- gaseous ZrHCl3, name: trichlorohydridozirconium: ωB97M-V//ωB97X-D3(BJ) change in the cation's energy on relaxing from the neutral's geometry (the cation is rearranged) -1.75 eV, change in the anion's energy on relaxing from the neutral's geometry -0.46 eV
- gaseous TaH3, name: tantalum trihydride: ωB97M-V//ωB97X-D3(BJ) change in the cation's energy on relaxing from the neutral's geometry -0.27 eV, change in the anion's energy on relaxing from the neutral's geometry -0.12 eV
- gaseous AlS, name: aluminium monosulfide: ωB97M-V//ωB97X-D3(BJ) change in the cation's energy on relaxing from the neutral's geometry -0.20 eV, change in the anion's energy on relaxing from the neutral's geometry -0.05 eV
- gaseous Sn(vinyl)4, name: tetravinyltin: ωB97M-V//ωB97X-D3(BJ) change in the cation's energy on relaxing from the neutral's geometry -0.79 eV
- gaseous IrMe(CO), name: carbonyl(methyl)iridium: ωB97M-V//ωB97X-D3(BJ) change in the cation's energy on relaxing from the neutral's geometry -0.11 eV, change in the anion's energy on relaxing from the neutral's geometry -1.29 eV
- gaseous Fe(CO)(NO), name: carbonyl(nitrosyl)iron: ωB97M-V//ωB97X-D3(BJ) (remark: spin-contaminated; a ground state's spin is unsure) change in the cation's energy on relaxing from the neutral's geometry -0.41 eV
- gaseous Co(allyl)(CO), name: (allyl)(carbonyl)cobalt: ωB97M-V//ωB97X-D3(BJ) (remark: spin-contaminated) change in the cation's energy on relaxing from the neutral's geometry -0.25 eV
- gaseous Ta(NH2)5, name: pentaamidotantalum: ωB97M-V//ωB97X-D3(BJ) change in the cation's energy on relaxing from the neutral's geometry -0.84 eV
- gaseous TaS2, name: tantalum disulfide: ωB97M-V//ωB97X-D3(BJ) change in the cation's energy on relaxing from the neutral's geometry -0.06 eV
- gaseous GaF3(NCMe), name: (acetonitrile)trifluorogallium: ωB97M-V//ωB97X-D3(BJ) change in the cation's energy on relaxing from the neutral's geometry -1.25 eV
- gaseous In(OH2), name: aquaindium: ωB97M-V//ωB97X-D3(BJ) change in the cation's energy on relaxing from the neutral's geometry -0.05 eV
- gaseous Hf(O)H2, name: dihydridooxohafnium: ωB97M-V//ωB97X-D3(BJ) change in the cation's energy on relaxing from the neutral's geometry (the cation is rearranged) -3.30 eV, change in the anion's energy on relaxing from the neutral's geometry -0.02 eV